DFT results

When TaW5 (space group Cmmm) (at 3 GPa) is calculated with PBEsol, the mean atomic volume is 15.8 Å^3/atom.